First-principles data

r2SCAN+rVV10 predicts that Ga0.07Ge0.13Te0.8 glass (remark: a learned potential made the glass; this method failed its lab check; its conductivities tend to be low) has an Allen–Feldman thermal conductivity κAF at T = 600 K of 0.125 W/m·K. r2SCAN+rVV10 predicts that Ga0.47In0.29Sn0.24O1.62 glass (remark: a learned potential made the glass) has a Cahill minimum lattice thermal conductivity at 300 K of 0.98 W/m·K, a high-T Cahill-Watson-Pohl minimum thermal conductivity of 1.1 W/m·K, a longitudinal elastic wave speed of 5.24 km s⁻¹ and a transverse sound velocity of 2.71 km s⁻¹.